Simulation summary

| Formula | Case | Theory | QTAIM atomic charge of Zn in the ground state [e] | Change in Zn Bader charge relative to the perfect crystal [e] |
|---|---|---|---|---|
| zinc(II) oxide | nitrogen at the oxygen position adjacent to fluorine at the oxygen position, charge 0, atom: Zn with 1 N at 1.88 Å, 2 O at 1.96 Å and 1 F at 2.32 Å, 1.9 Å from the defect | r²SCAN | 1.18 | -0.09 |